DFT results

Nb3Ti3Ge4 [Amm2], (001) biaxial strain, ε = -1% by BEEF-vdW → theoretical VBM–CBM gap 0.00 eV
Mg2InO4 [I4/mmm] by r²SCAN → theoretical VBM–CBM gap 0.00 eV
C8H26Ga2N4 [P-1] by HSE06+D3 → theoretical VBM–CBM gap 4.79 eV
SnCdP2 chalcopyrite, +3.6% [110]/[001] shear strain by r²SCAN → theoretical VBM–CBM gap 0.69 eV [experiment: unstrained SnCdP2 (chalcopyrite, I-42d): band gap 1.17 eV]
W4Ti [I4/m] by HSE → theoretical VBM–CBM gap 0.00 eV
Ti6ZrHfGe4 [Amm2] by MS-B86bl → theoretical VBM–CBM gap 0.00 eV
Li7BiO6 [R3], on the lattice of Li7NbO6 by GGA-PBEsol → theoretical VBM–CBM gap 2.50 eV
GaNiCoTa [P-42m] by HSE12s → theoretical VBM–CBM gap 0.00 eV
CSe2 [R-3c] by r2SCAN+D3(BJ) → theoretical VBM–CBM gap 2.36 eV
Pt3TeSSe4 [P3m1] by rev-vdW-DF2 → theoretical VBM–CBM gap 0.00 eV
Co3PtPd [R3m], spins ferromagnetic by r2SCAN+rVV10 → theoretical VBM–CBM gap 0.00 eV
GaAu2Mn [Fm-3m] by HSE → theoretical VBM–CBM gap 0.00 eV